First-principles data

## RhPS in Pbca
r2SCAN+rVV10 results
net magnetic moment: 0.0 μB/atom

## SnSi4N6 in P2_1/m, monoclinic
r²SCAN results
density: 3.45 g/cm³
cohesive energy: 5.59 eV/atom

## Sc4Hf2Tc3Al3 in P-3m1, (01-12) surface
r²SCAN results
work function: 3.8 eV

## MgHgZnP2(112) in I4_1/acd, tetragonal
r²SCAN results
ionization energy: 4.4 eV

## Fe2CoRh in Fm-3m, (331) surface
r²SCAN results
work function: 4.4 eV

## HT-LiCoO2
r2SCAN+U+rVV10 results
calculated band gap: 2.9 eV

## orthorhombic MgGeN2
r²SCAN results
density: 4.42 g/cm³
energy above competing phases: -255 meV/atom
cohesive energy: 4.53 eV/atom
measured: density 4.41 g/cm³ (X-ray density, X-ray powder diffraction)

## W2Si3As3TeS3(10-13) in P-6, hexagonal
r2SCAN+rVV10 results
remark: may be polar
surface energy: 0.9 J/m2

## ZnGeN2 in P-4m2, tetragonal
r²SCAN results
net magnetic moment: 0.0 μB/atom

## CdNiPd2O6 in Cmmm, temperature: 300
r2SCAN+U results
lattice thermal conductivity along c at 300 K by the Boltzmann equation in r2SCAN+U: 40.59 W/(m K)
rise in the lattice thermal conductivity in r2SCAN+U at 300 K with one isotope of each element: 4.0 %

## ilmenite-type ZnGeO3 in R-3, (0001) surface
r²SCAN results
surface energy: 0.6 J/m2

## PbZrO3 in R3m, rhombohedral
HSE06 results
formation energy: -2.5 eV/atom

## rock-salt CsH in Fm-3m
r2SCAN with independent particles and HSE06's gap, at long wavelengths results
long-wave birefringence by independent particles: 0.000
long-wave refractive index by independent particles: 1.68
measured: refractive index 1.28 (at 589 nm)

## NaDyF4 in Pnma, orthorhombic
r²SCAN results
shear modulus: 42 GPa
Young's modulus: 107 GPa

## Cd4SeS3 in I-42m, tetragonal
r²SCAN results
volume: 26 Å³/atom

## Ga(IO3)3 in P6_3, hexagonal
HSE06+D3 results
net magnetic moment: 0.0 μB/atom

## TiGe2O6 in P4_2/mnm, tetragonal, temperature: 300
HSE06 results
lattice thermal conductivity along c at 300 K by the Boltzmann equation in HSE06: 21.52 W/(m K)

## MnTiGeO5 in Pnnm
r2SCAN+U results
calculated least direct gap: 0.65 eV
calculated band gap with spin-orbit coupling: 0.65 eV

## Zr8O15 in P1, triclinic
r2SCAN with independent particles and G0W0's gap, where absorption reaches 1 per μm results
remark: by direct transitions alone, 0.11 eV above the indirect gap
photon energy at which absorption reaches 1 per μm: 2.50 eV

## ScHfAl in P6_3/mmc, hexagonal
r²SCAN results
root-mean-square Fermi velocity: 2.99 10⁵ m/s
plasma frequency along a: 2.70 eV
plasma frequency along b: 2.70 eV
plasma frequency along c: 3.87 eV

## Ta3GaAl in Cmmm, orthorhombic, spin-orbit: if heavy
the Boltzmann equation for a metal (r2SCAN, scaled by Ziman's formula, with PBEsol's spin-orbit correction) results
phonon-limited resistivity at 77 K by Ziman's formula in r2SCAN, with any correction for spin-orbit coupling: 3.09 μΩ cm

## LiTiNbO5 in Cmc2_1, orthorhombic
r²SCAN results
net magnetic moment: 0.0 μB/atom

## Ac2ScAlO6 in C2/m
r²SCAN results
net magnetic moment: 0.0 μB/atom

## Ca3Sc4O8 in P4_332, cubic
r2SCAN, from the optical spectrum results
plasma energy of the free electrons: 2.81 eV